the Boltzmann equation for a metal (r2SCAN, scaled by Ziman's formula, with PBEsol's spin-orbit correction) predicts that HfN4Sc3 (Cmmm) has a phonon-limited resistivity at 77 K by Ziman's formula of 0.43 μΩ cm. the Boltzmann equation for a metal (r2SCAN, scaled by Ziman's formula, with PBEsol's spin-orbit correction) gives GeIrY2 (Amm2) (spin-orbit: if heavy) a phonon-limited resistivity at 77 K by Ziman's formula of 14.09 μΩ cm. the Boltzmann equation for a metal (r2SCAN, scaled by Ziman's formula, with PBEsol's spin-orbit correction) predicts that GeNa2Pt3 (R-3m) has a phonon-limited resistivity at 77 K by Ziman's formula of 5.04 μΩ cm. the Boltzmann equation for a metal (r2SCAN, scaled by Ziman's formula, with PBEsol's spin-orbit correction) predicts that B33 HfNi has a phonon-limited resistivity at 77 K by Ziman's formula of 5.45 μΩ cm. the Boltzmann equation for a metal (r2SCAN, scaled by Ziman's formula, with PBEsol's spin-orbit correction) gives Ti2ReTc (Fm-3m) a phonon-limited resistivity at 77 K by Ziman's formula of 0.94 μΩ cm. the Boltzmann equation for a metal (r2SCAN, scaled by Ziman's formula, with PBEsol's spin-orbit correction) gives FeB-type hafnium monosilicide a phonon-limited resistivity at 77 K by Ziman's formula of 3.19 μΩ cm. the Boltzmann equation for a metal (r2SCAN, scaled by Ziman's formula, with PBEsol's spin-orbit correction) gives NbSeTa (P4/nmm) a phonon-limited resistivity at 77 K by Ziman's formula of 17.35 μΩ cm. the Boltzmann equation for a metal (r2SCAN, scaled by Ziman's formula, with PBEsol's spin-orbit correction) gives CuSb3 (R-3m) a phonon-limited resistivity at 77 K by Ziman's formula of 4.63 μΩ cm. the Boltzmann equation for a metal (r2SCAN, scaled by Ziman's formula, with PBEsol's spin-orbit correction) predicts that BBeW2 (Amm2) has a phonon-limited resistivity at 77 K by Ziman's formula of 2.06 μΩ cm. the Boltzmann equation for a metal (r2SCAN, scaled by Ziman's formula, with PBEsol's spin-orbit correction) gives GeLu5S5 (C2/m) a phonon-limited resistivity at 77 K by Ziman's formula of 3.98 μΩ cm. the Boltzmann equation for a metal (r2SCAN, scaled by Ziman's formula, with PBEsol's spin-orbit correction) predicts that eta-Hf3N2 has a phonon-limited resistivity at 77 K by Ziman's formula of 3.88 μΩ cm. the Boltzmann equation for a metal (r2SCAN, scaled by Ziman's formula, with PBEsol's spin-orbit correction) predicts that ReSiTa (P-62m) has a phonon-limited resistivity at 77 K by Ziman's formula of 28.55 μΩ cm. the Boltzmann equation for a metal (r2SCAN, scaled by Ziman's formula, with PBEsol's spin-orbit correction) predicts that CHf3Si (Cmcm) has a phonon-limited resistivity at 77 K by Ziman's formula of 4.19 μΩ cm. the Boltzmann equation for a metal (r2SCAN, scaled by Ziman's formula, with PBEsol's spin-orbit correction) gives HfN2Sc2 (Immm) a phonon-limited resistivity at 77 K by Ziman's formula of 2.53 μΩ cm. the Boltzmann equation for a metal (r2SCAN, scaled by Ziman's formula, with PBEsol's spin-orbit correction) predicts that disilicon tritelluride (P-31m) has a phonon-limited resistivity at 77 K by Ziman's formula of 30.87 μΩ cm. the Boltzmann equation for a metal (r2SCAN, scaled by Ziman's formula, with PBEsol's spin-orbit correction) gives Lu2ZrN2 (Immm) a phonon-limited resistivity at 77 K by Ziman's formula of 3.69 μΩ cm.